First-principles data

MgZn2Se3 (Imm2, No. 44), +3% axial strain in the [001] direction by DFT (r2SCAN) → hole mass (harmonic mean over directions) 0.372 m_e, energy relative to the unstrained cell 2.894 meV/atom, uniaxial stress, positive in tension 1.399 GPa